First-principles data

formula  system  functional  remark  decades of uptake selectivity, oxidised Cu over SiO₂, at 150 °C  decades of uptake selectivity, oxidised Cu over SiO₂, at 250 °C  decades of uptake selectivity, oxidised Cu over SiO₂, at 350 °C
(100)-oriented Cu₂O carrying 5.6 OH/nm² in bridge sites (simulating copper's native oxide) relative to an amorphous SiO₂ substrate carrying 4.1 OH/nm²  initial uptake of HfCl4 after the inhibitor trimethoxy(propyl)silane (100 Pa; a full layer wherever it stays), precursor at 10 Pa  transition-state theory on r²SCAN+rVV10 (no better than guessing on published processes)  this method missed its lab check on sticking probabilities; first steps on ideal surfaces, not a film's selectivity; one patch of a glass that a learned potential made; the slab has a lower form; this approach missed its lab check on selectivity  0.0  0.0  0.0